With DFT (PBEsol), we obtain for Ta2Nb2N5 (Cm) a DOS near EF (about ±0.4 eV) of 0.214 states/eV per atom and an energy of mixing ΔE_mix (reference states: Ta4N5 and Nb4N5, both in space group I4/m) of -9.087 meV per atom. With WC, we obtain for a Zn_Pt center (site 2 of 3) in Ni4Pt5Co (P4/mmm, #123) (20% Zn) a DOS near EF (about ±0.4 eV) of 1.292 states/eV per atom, a spin polarization P close to the Fermi level of -26.49 %, a cell spin magnetic moment of 4.432 Bohr magnetons and a largest atomic spin magnetic moment of 1.895 Bohr magnetons. With r2SCAN+rVV10, we obtain for Pd6CoMn (P4/mmm, #123) a DOS near EF (about ±0.4 eV) of 0.774 states/eV per atom, a spin polarization P close to the Fermi level of -33.36 % and a largest atomic spin magnetic moment of 4.224 Bohr magnetons. With r2SCAN meta-GGA, we obtain for a Ga_Mn^{0} center in GaZnMn2 (P4/mmm, #123) (32-atom cell) a DOS near EF (about ±0.4 eV) of 0.530 states/eV per atom, a spin polarization P close to the Fermi level of -30.26 % and a largest atomic spin magnetic moment of 3.646 Bohr magnetons. Calculations on a Mo_W center (next to 2 S and 4 Se) in ReW3SSe7 (P1, #1) (1 in 6) with HSE06+D3(BJ) (remark: doubtful: the cells may differ in a second way, such as a distortion that only some of them made, so their differences needn't come from the stated change) yield a DOS near EF (about ±0.4 eV) of 0.125 states/eV per atom. Calculations on an Au_Ir center (14-fold site) in Ir5Sc2P2 (P4/mmm, #123) (1 in 20) with r2SCAN meta-GGA yield a DOS near EF (about ±0.4 eV) of 0.294 states/eV per atom. Calculations on B1 zirconium monocarbide with SG4 yield a DOS near EF (about ±0.4 eV) of 0.158 states/eV per atom. With HSE06 hybrid DFT, we obtain for a W_Zr center (12-fold site) in Cu4Zr3Si4 (C2/m, #12) (1 in 9) a DOS near EF (about ±0.4 eV) of 0.317 states/eV per atom. Calculations on a Ca_Ba center in Pt2IrBa6 (R-3, #148) (1 in 24) with HSE06 hybrid DFT yield a DOS near EF (about ±0.4 eV) of 0.541 states/eV per atom. With HSE06 hybrid DFT, we obtain for a neutral H interstitial in Ti6RuCu5 (Cm) (36-atom cell) a DOS near EF (about ±0.4 eV) of 0.501 states/eV per atom. Calculations on Sn3Rh6SrAs (P-6m2, #187) with HSE12s yield a DOS near EF (about ±0.4 eV) of 0.349 states/eV per atom. With DFT-LDA, we obtain for Td-tungsten telluride a DOS near EF (about ±0.4 eV) of 0.277 states/eV per atom.